DFT results

1. LiCr4N5 in P-1, (11-1) face: DFT-r2SCAN surface energy 1.44 J/m²
2. Hf3P2S2 in Cmmm: DFT-PBEsol shear modulus 70 GPa, Young's modulus 172 GPa
3. TiGe in Pnma, (210) face: DFT-PBEsol work function 4.37 eV
4. Hf2GaAl in Amm2: DFT-r2SCAN root-mean-square Fermi velocity 6.07 10⁵ m/s, plasma frequency along a 4.27 eV, plasma frequency along b 6.77 eV, plasma frequency along c 3.83 eV
5. Ca2SnO4 in Pbam: G0W0 from r2SCAN (with r2SCAN's spin-orbit coupling added) calculated least direct gap by G0W0 with spin-orbit coupling 5.21 eV, calculated excess of the least direct gap over the band gap by G0W0 with spin-orbit coupling 0.03 eV
6. InGa2S4 in P1: r2SCAN+rVV10 shear modulus 18 GPa, Young's modulus 46 GPa
7. MgFe2Ir2 in P4/nmm, (001) surface: DFT-r2SCAN work function 2.91 eV
8. La4Cu4O4SeS3 in P4mm: DFT-r2SCAN formation energy -2.26 eV per atom
9. Ag3Ga4O8 in R-3m: DFT-r2SCAN net magnetic moment 0.00 μB per atom
10. Sm6Ni16AlSi6 in Fm-3m, interstitial H: DFT-r2SCAN (remark: 4f moments left out) binding energy of one added H atom 1.39 eV, volume that one added H atom takes up -0.2 Å³, change of the cell's net moment with one H atom added -1.25 μB
11. Zr3Ti7Si6 in P-62m: DFT-r2SCAN formation energy -0.83 eV per atom
12. RbMgSb in P4/nmm: DFT-r2SCAN bulk modulus 23 GPa
13. BiGaSn2O8 in Immm, (010) face, on: anion: DFT-r2SCAN adsorption energy of H on an anion -1.75 eV
14. LaMnHfTiO6 in P2/c: DFT-r2SCAN (remark: the magnetic order is undecided) largest atomic moment 4.13 μB, magnetisation 0.00 T, lead of parallel spins over the best other order -8 meV per magnetic atom
15. Li26YAu27 in Pm-3m: DFT-r2SCAN shear modulus 15 GPa, Young's modulus 41 GPa
16. Al3NbO4(PO4)2 in P2/c: DFT-r2SCAN electronic permittivity by r2SCAN 2.51